Compound & Symmetry & Functional & Magnetization M [μ_B/atom] & observed \\
\hline
Bi2Eu2KRb & P4mm & r2SCAN+rVV10 & 2.33 & - \\
Co2Pt & Cmcm & r²SCAN & 1.40 & - \\
CsHg2I8Ti & P-1 & r2SCAN+U+rVV10 & 0.00 & - \\
CoGe4La2Ni3 & P-4m2 & r²SCAN & 0.00 & - \\
AlFe3 & P2/m & r²SCAN & 1.88 & AlFe3 (Fm-3m): saturation moment per atom 1.3 μB \\
Ti4NiBi2 & I4/mcm & r²SCAN & 0.00 & - \\
Al3Fe4W & P4/mmm & r²SCAN & 0.00 & - \\
CFe2P2Sc2 & C2/m & r²SCAN & 0.00 & - \\
Au3Co2Ti3 & P-62m & r²SCAN & 0.01 & - \\
GaIr4Mn3 & Pmmm & r²SCAN & 0.00 & - \\
Ge2SnSr6 & Immm & r²SCAN & 0.21 & - \\
AmBi2BrO4 & P4/mmm & r²SCAN & 0.00 & - \\
Co2LaSbSn & P4/nmm & r²SCAN & 0.00 & - \\
BeCrNaS3 & Cmcm & r²SCAN & 0.00 & - \\
Rh2Pd3 & R-3m & r²SCAN & 0.13 & - \\
CrTe4V & C2/m & r2SCAN+rVV10 & 0.65 & - \\
RbSnP2S7 & C2 & r2SCAN+rVV10 & 0.00 & - \\
MnO6OsPb & P-31c & r2SCAN+U & 0.00 & - \\
SrCa7Mn7TiO24 & R3m & r2SCAN+U & 0.07 & - \\
Tl3Pa2PuTe6 & C2/m & r2SCAN+rVV10 & 0.00 & - \\
TlMo3O8 & C2/m & r2SCAN+U & 0.00 & - \\
Ba4Ca5Sr4 & I4/m & r²SCAN & 0.03 & - \\
Co3Ir3Nb2 & Pm & r²SCAN & 0.00 & - \\
F8NpPu2 & C2/m & r²SCAN & 1.36 & - \\
Cr8Ir & I4/mmm & r²SCAN & 0.00 & - \\
Co2PPd & Cmcm & r²SCAN & 0.56 & - \\
CeCs2Se6U & Fm-3m & r2SCAN+rVV10 & 0.00 & - \\
Mn3Na4NbS8 & R-3m & r²SCAN & 0.88 & - \\
CoPt5 & P4/mmm & r²SCAN & 0.63 & - \\
Br8H2KU & P-1 & r2SCAN+rVV10 & 0.00 & - \\
B2Co5InMg2 & P4/mbm & r²SCAN & 0.00 & - \\
ScMg4 & I4/m & r²SCAN & 0.08 & - \\